Simulation summary

r²SCAN+rVV10 gives AlN(0001) at θ(F) = 0.75 ML with respect to top-layer Al, with 6.0 × 10¹⁴ HF cm⁻² adsorbed (surface area of 1.00 nm² per cell) (remark: a rebuilt layer, which a real surface needn't reach; from a provisional projection; the polar slab has an unscreened field) a mean ICOHP before surface modification of the Al–F and Al–N backbonds that stay unbroken (surface Al that binds 1 of the added F atoms) of -5.57 eV and a mean ICOHP of the unbroken Al–F and Al–N backbonds after surface modification (surface Al bound to 1 of the added F atoms) of -5.02 eV.